With r²SCAN+U, we obtain for YV2O5 (P2_1/c) a net magnetization of 0.00 Bohr magnetons per atom.
Calculations on chalcopyrite-type CuPN2 with diffusion Monte Carlo on cohesion (with LDA's fixed nodes) yield a diffusion Monte Carlo cohesive energy of 4.31 eV atom⁻¹.
Calculations on Ag3NiNbO5 (P1) with r²SCAN+U yield a crystal density of 6.89 g/cm³ and an energy relative to competing phases of 27 meV/atom.
Calculations on CaZn2O3 (Imm2) with r²SCAN yield a ΔH_f of -2.14 eV atom⁻¹.